formula  space group  system  theory  remark  a [Å]  lattice parameter c [Å]  D$_{calc}$ [g/cm^3]  avg. NN distance r$_{NN}$ [Å]  shortest Co–neighbor distance in the first coordination shell [Å]  maximum first-shell bond length around cobalt [Å]
trigonal CoZnO$_2$  P3m1  under biaxial strain of -2% in the (0001) plane  LDA  not the ground state  3.078  5.253  6.022  1.901  1.887  1.940